Computed values

1. wurtzite AlN, Ni-on-Al substitution (Ni$_{Al}$), charge -2, spin 1/2, about Cs symmetry, nucleus: Al with 4 N at 1.88 to 1.89 Å, 5.06 Å from the atom with the most spin: r2SCAN on HSE06 geometries (remark: the isotropic part lacks core polarization) isotropic ²⁷Al hyperfine coupling a 4.45 MHz, axial ²⁷Al hyperfine coupling b (A∥ = a + 2b) 0.49 MHz